Calculated properties

Calculations on the Mg_Zr–Nb_Zr center in monoclinic zirconia (charge -2, spin 1/2, about C1 symmetry, nucleus: O with 3 Zr at 2.13 to 2.27 Å and 1 Nb at 2.19 Å, 2.19 Å from the atom with the most spin) with hybrid DFT (HSE06) yield a principal component of A(¹⁷O) with the smallest absolute value of 3.21 MHz, a principal component of A(¹⁷O) with the second-largest magnitude of 4.56 MHz, a ¹⁷O A-tensor eigenvalue of largest magnitude of -5.31 MHz and an A_iso^core(¹⁷O) of 1.09 MHz.
With hybrid DFT (HSE06), we obtain for S on O's site next to Si on Hf's site in monoclinic HfO2 [P21/c] (charge +1, spin 1/2, on the O site with 4 Hf at a mean 2.20 Å, about C1 symmetry, nucleus: O with 3 Hf at 2.12 to 2.19 Å and 1 S at 2.35 Å, 2.35 Å from the atom with the most spin) (remark: this charge is never the stable one) a principal component of A(¹⁷O) with the smallest absolute value of -23.7 MHz, a principal component of A(¹⁷O) with the second-largest magnitude of -24.2 MHz, a ¹⁷O A-tensor eigenvalue of largest magnitude of -201 MHz and an A_iso^core(¹⁷O) of 50.5 MHz.